Computed values

When the fluorite CoSi2 Σ11 (113)[1-10] symmetric tilt boundary with Mn replacing Si (GB solute coverage = 2.13 atoms nm⁻²) is calculated with PBEsol + Landauer transport (remark: the same calculation in r2SCAN missed its lab check on pure metals' clean boundaries; what a magnetic solute adds depends strongly on the functional; may not be converged), the added area-specific resistance vs. the undoped boundary is -0.41 fΩ m², the resistance–area product (RA) is 1.46 fΩ m², the average reflection probability R is 54.2 % and the conductance per area from the Landauer formula is 0.3706 ×10¹⁵ S/m².
When Cu substituting for Ni at the Σ3 (112)[1-10] symmetric tilt grain boundary in CsCl-type NiAl (4.98 solute atoms per nm²) is calculated with LAK + Landauer transport (remark: the same calculation in r2SCAN missed its lab check on pure metals' clean boundaries; may not be converged), the added area-specific resistance vs. the undoped boundary is 0.035 fΩ m², the resistance–area product (RA) is 0.341 fΩ m², the average reflection probability R is 26.3 % and the conductance per area from the Landauer formula is 0.7713 ×10¹⁵ S/m².
When interstitial hydrogen in the (101)[010] symmetrical tilt boundary of θ-phase CuAl2 (GB solute coverage = 1.08 atoms nm⁻²) is calculated with r²SCAN + Landauer transport (remark: this method missed its lab check on pure metals' clean boundaries; a lower structure of the clean boundary exists), the added area-specific resistance vs. the undoped boundary is 0.055 fΩ m², the resistance–area product (RA) is 0.724 fΩ m², the average reflection probability R is 41.4 % and the conductance per area from the Landauer formula is 0.5719 ×10¹⁵ S/m².
We ran PBEsol + Landauer transport on interstitial C at the asymmetric 104° grain boundary (2 -3 5)/(-1 0 -1) in MnP-type NiSi (site ranked 133 of 147 from the most stable by a learned potential, 0.79 solute atoms per nm²) (remark: the same calculation in r2SCAN missed its lab check on pure metals' clean boundaries; may depend on the cell's size; may not be converged) and found that its added area-specific resistance vs. the undoped boundary is 0.24 fΩ m², its resistance–area product (RA) is 2.09 fΩ m², its average probability that an electron coming from the (2 -3 5) grain is reflected is 54.2 %, its average probability that an electron coming from the (-1 0 -1) grain is reflected is 57.7 % and its conductance per area from the Landauer formula is 0.2673 ×10¹⁵ S/m².
When B at the Σ9 (221)[1-10] symmetric tilt grain boundary in fcc Cu (interstitial, 5.21 solute atoms per nm²) is calculated with LAK + Landauer transport (remark: the same calculation in r2SCAN missed its lab check on pure metals' clean boundaries; may not be converged), the added area-specific resistance vs. the undoped boundary is 0.073 fΩ m², the resistance–area product (RA) is 0.328 fΩ m², the average reflection probability R is 27.1 % and the conductance per area from the Landauer formula is 0.8285 ×10¹⁵ S/m².
We ran PBEsol + Landauer transport on Ti at the (10-11)[1-210] symmetric tilt grain boundary in hcp Ru (substituting for Ru, 2.53 solute atoms per nm²) (remark: the same calculation in r2SCAN missed its lab check on pure metals' clean boundaries; may not be converged) and found that its added area-specific resistance vs. the undoped boundary is 0.147 fΩ m², its resistance–area product (RA) is 0.430 fΩ m², its average reflection probability R is 41.0 % and its conductance per area from the Landauer formula is 0.9535 ×10¹⁵ S/m².
When chlorine at the symmetric [1-10] tilt boundary Σ3 (112) of fcc rhodium (on Rh sites, solute coverage 5.65 atoms/nm²) is calculated with LAK + Landauer transport (remark: the same calculation in r2SCAN missed its lab check on pure metals' clean boundaries; may not be converged), the added area-specific resistance vs. the undoped boundary is 0.28 fΩ m², the resistance–area product (RA) is 0.627 fΩ m², the average reflection probability R is 59.4 % and the conductance per area from the Landauer formula is 0.9474 ×10¹⁵ S/m².
We ran PBEsol + Landauer transport on N at the Σ5 (310)[001] symmetric tilt grain boundary in fcc Ir (interstitial, 4.28 solute atoms per nm²) (remark: the same calculation in r2SCAN missed its lab check on pure metals' clean boundaries; the solute changed the boundary's structure; the functionals differ widely on the added resistance; may not be converged) and found that its added area-specific resistance vs. the undoped boundary is -0.040 fΩ m², its resistance–area product (RA) is 0.744 fΩ m², its average reflection probability R is 60.5 % and its conductance per area from the Landauer formula is 0.8128 ×10¹⁵ S/m².
We ran r²SCAN + Landauer transport on O at an interstitial site of the Σ5(310)[001] STGB in Al3Sc (L12 structure) (GB solute coverage = 1.89 atoms nm⁻²) (remark: this method missed its lab check on pure metals' clean boundaries; may not be converged) and found that its added area-specific resistance vs. the undoped boundary is 0.22 fΩ m², its resistance–area product (RA) is 2.01 fΩ m², its average reflection probability R is 53.8 % and its conductance per area from the Landauer formula is 0.2672 ×10¹⁵ S/m².
When substitutional Si on Ru sites at the Σ3 (112)[1-10] STGB in CsCl-structured RuAl (GB solute coverage = 1.15 atoms nm⁻²) is calculated with PBEsol + Landauer transport (remark: the same calculation in r2SCAN missed its lab check on pure metals' clean boundaries; may not be converged), the added area-specific resistance vs. the undoped boundary is 0.231 fΩ m², the resistance–area product (RA) is 0.853 fΩ m², the average reflection probability R is 53.8 % and the conductance per area from the Landauer formula is 0.6305 ×10¹⁵ S/m².
We ran PBEsol + Landauer transport on Ti substituting for Si at the (011) twin boundary in C54 TiSi2 (0.88 solute atoms per nm², with a the shortest axis and c the longest) (remark: the same calculation in r2SCAN missed its lab check on pure metals' clean boundaries; may not be converged) and found that its added area-specific resistance vs. the undoped boundary is 0.266 fΩ m², its resistance–area product (RA) is 1.05 fΩ m², its average reflection probability R is 39.1 % and its conductance per area from the Landauer formula is 0.3725 ×10¹⁵ S/m².
When the bcc Mo Σ13(510)[001] symmetric tilt GB with Ru solute (on Mo sites, solute coverage 3.95 atoms/nm²) is calculated with r²SCAN + Landauer transport (remark: this method missed its lab check on pure metals' clean boundaries; may not be converged), the added area-specific resistance vs. the undoped boundary is 0.093 fΩ m², the resistance–area product (RA) is 0.682 fΩ m², the average reflection probability R is 45.7 % and the conductance per area from the Landauer formula is 0.6707 ×10¹⁵ S/m².
We ran r²SCAN + Landauer transport on O at the Σ3 (111)[1-10] symmetric tilt grain boundary in bcc W (interstitial, 5.75 solute atoms per nm²) (remark: this method missed its lab check on pure metals' clean boundaries; the functionals differ widely on the added resistance; may not be converged) and found that its added area-specific resistance vs. the undoped boundary is -0.13 fΩ m², its resistance–area product (RA) is 1.34 fΩ m², its average reflection probability R is 53.1 % and its conductance per area from the Landauer formula is 0.3963 ×10¹⁵ S/m².
We ran LAK + Landauer transport on a C11b MoSi2 bicrystal with Al-for-Mo substitution at its (112)[1-10] symmetric tilt boundary (GB solute coverage = 1.22 atoms nm⁻²) (remark: the same calculation in r2SCAN missed its lab check on pure metals' clean boundaries; may not be converged; sensitive to the cell, as the crystal has few channels) and found that its added area-specific resistance vs. the undoped boundary is -5.8 fΩ m², its resistance–area product (RA) is 10.6 fΩ m², its average reflection probability R is 55.2 % and its conductance per area from the Landauer formula is 0.05217 ×10¹⁵ S/m².